First-principles data

[r²SCAN] NbMoAs4 in P2/m: calculated band gap = 0.00 eV
[r²SCAN] rubidium perrhenate in I41/a, tetragonal, +3% biaxial strain in the (100) plane: lowest optical phonon at the zone centre (negative if imaginary) = 41.46 cm⁻¹, mean electronic relative permittivity = 2.516, long-wavelength refractive index (mean over directions) = 1.586
[HSE06+D3] C6H6In2F2O4 in P-1, triclinic, at 0.5 GPa: volume = 10.8 Å³/atom
[BEEF-vdW] InNZr3 in Pm-3m, cubic, -3% uniaxial strain along [001]: volume = 18.5 Å³/atom
[r2SCAN+D3(BJ)] tantalum(IV) selenide in P-6m2, hexagonal: density of states within about 0.4 eV of the Fermi level = 0.635 states/eV per atom
[PET-MAD-S 1.6+D3(BJ) (machine-learned potential)] MgTe4Y2 in R-3m, rhombohedral, on the lattice of MgBi2Te4: elastic constant C44 = 10.86 GPa, Poisson's ratio (Hill average) = 0.248
[PBEsol+U] wolframite-type nickel(II) molybdate in P2/c, monoclinic, at 5 GPa: net magnetic moment = 0.33 μB/atom
[r²SCAN] Ti2Cu2WRu3 in P4mm: density of states within about 0.2 eV of the Fermi level = 0.622 states/eV per atom, shear modulus (Hill average) = 93.45 GPa, Young's modulus (Hill average) = 244.8 GPa, elastic constant C11 = 289.3 GPa, elastic constant C12 = 151.6 GPa, elastic constant C13 = 180.8 GPa